deposition of molybdenum on Mo(110) by thermal ALD cycles of MoBr4/AlH3(N(CH3)3), doses: 10 Pa for 2 s then 100 Pa for 10 s, with 5 s purges; a mean-field microkinetic model on r²SCAN+rVV10//rev-vdW-DF2 (worse than guessing on published processes) (remark: this model missed its lab check; some by-products' volatility is assumed; saturation is unsure, as dense layers rebuild the surface; the cycles deposit an excess of the co-reactant's metal, off the film's composition, with solid C favoured; the co-reactant alone keeps depositing its own metal); net Mo atom uptake per ALD cycle at 400 °C: 24 atoms/nm²